Crystal & System & Functional & Remark & Result \\
\hline
low-cristobalite SiO2(101) carrying 4.9 single (Q³) SiOH groups per 100 Å² & reaction O-WF5* + H2Se → O-WF4(SeH)* + HF (co-reactant's ligand exchange; following O-H* + WF6 → O-WF5* + HF; the grafted W is bonded to one O of the surface), calculated in a cell of 1.63 square nanometers & transition-state theory on rev-vdW-DF2//r²SCAN+rVV10 & r2SCAN+rVV10 missed its lab check on barriers; a higher saddle may lie on the way; the products lie above the transition state & log10 of the barrier-crossing rate in s⁻¹ per vacant site from the gas phase at 100 °C and 1 Torr -7.8; log10 of the barrier-crossing rate in s⁻¹ per vacant site from the gas phase at 200 °C and 1 Torr -6.2; log10 of the barrier-crossing rate in s⁻¹ per vacant site from the gas phase at 300 °C and 1 Torr -5.1; log10 of the barrier-crossing rate in s⁻¹ per vacant site from the gas phase at 400 °C and 1 Torr -4.4; log10(kf/s⁻¹) at 100 °C starting from the adsorbed pre-reaction complex -2.4; log10(kf/s⁻¹) at 200 °C starting from the adsorbed pre-reaction complex 0.0 \\
silicon (100) surface in the 2×1 reconstruction with one chlorine atom at each end of every dimer & etch step (*Si)2(*SiCl)SiCl + ClF(g) → (*Si)2SiClF + *SiCl2 (ClF breaking the Si-Si dimer bond), computational cell spanning 1.18 nm² in the surface plane & transition-state theory on r²SCAN+rVV10 & this method missed its lab check on barriers; a lower path may exist; for an etchant aimed at that atom, though a free one may go elsewhere & log₁₀ of the barrier-crossing rate (s⁻¹ per free site) from the gas phase at 25 °C and 1 Torr -4.1; log₁₀ of the barrier-crossing rate (s⁻¹ per free site) from the gas phase at 250 °C and 1 Torr -1.3; log₁₀ of the barrier-crossing rate (s⁻¹ per free site) from the gas phase at 600 °C and 1 Torr 0.3; log₁₀[k(25 °C)/s⁻¹] for reaction from the adsorbed complex 2.9; log₁₀[k(250 °C)/s⁻¹] for reaction from the adsorbed complex 6.8 \\
β-Si3N4(0001) with 6.0 NH2 and 6.0 NH per nm² & reaction N-Ta(NtBu)(NEt2)2* + N2H4 → N-Ta(NtBu)(NEt2)(NHNH2)* + HNEt2 (co-reactant's ligand exchange; following N-H* + Ta(NtBu)(NEt2)3 → N-Ta(NtBu)(NEt2)2* + HNEt2; the grafted Ta is bonded to one NH of the surface), 1.50 nm² cell & transition-state theory on RPBE//r²SCAN+rVV10 & r2SCAN+rVV10 missed its lab check on barriers; a higher saddle may lie on the way & log10 of the barrier-crossing rate in s⁻¹ per vacant site from the gas phase at 100 °C and 1 Torr -18.9; log10 of the barrier-crossing rate in s⁻¹ per vacant site from the gas phase at 200 °C and 1 Torr -14.7; log10 of the barrier-crossing rate in s⁻¹ per vacant site from the gas phase at 300 °C and 1 Torr -12.0; log10 of the barrier-crossing rate in s⁻¹ per vacant site from the gas phase at 400 °C and 1 Torr -10.0 \\
F-Ge(110) surface with each top Ge atom singly terminated & etch step (*Ge)(*GeF)GeF2 + HF(g) → (*GeF)GeF3 + *GeH (HF breaking the Ge-Ge back bond; once the site has reacted with 1 F2), computational cell spanning 1.36 nm² in the surface plane & transition-state theory on HSE06-D3(BJ)//r²SCAN+rVV10 with a ωB97M-V cluster correction & r2SCAN+rVV10 missed its lab check on barriers & log₁₀ of the barrier-crossing rate (s⁻¹ per free site) from the gas phase at 25 °C and 1 Torr -13.0; log₁₀ of the barrier-crossing rate (s⁻¹ per free site) from the gas phase at 250 °C and 1 Torr -6.5; log₁₀ of the barrier-crossing rate (s⁻¹ per free site) from the gas phase at 600 °C and 1 Torr -2.9; log₁₀[k(25 °C)/s⁻¹] for reaction from the adsorbed complex -9.1; log₁₀[k(250 °C)/s⁻¹] for reaction from the adsorbed complex -0.2; log₁₀[k(600 °C)/s⁻¹] for reaction from the adsorbed complex 4.6 \\